Simulation summary

Formula  System  Functional  Remark  Result
amorphous Si₂N₂O  Zr-for-Si substitution (Zr(Si))  DFT-HSE06  this method failed its lab check in oxides; a learned potential made the glass  standard deviation of the (0/-1) trap level above EV among sites 0.16 eV
amorphous Si₂₅.₈La₉.₁O₆₅.₂  -  r2SCAN+rVV10  a learned potential made the glass  material density 3.453 g/cm^3; modulus of elasticity in tension 67.353 GPa; average cation coordination 4.714; average bond distance 1.956 angstrom; ΔE_form -3.183 eV/atom